formula; symmetry; case; method; average DOS within approximately ±0.4 eV of the Fermi level [states/eV per atom]; spin polarisation near the Fermi level [%]; net spin magnetisation per cell [μ_B]; highest spin moment of any atom [μ_B]
Nb2WReSe8; Pmm2; neutral Re-on-Nb antisite (site 2 of 2), 24-atom cell; rVV10; 0.363; -1.23; 0.782; 0.150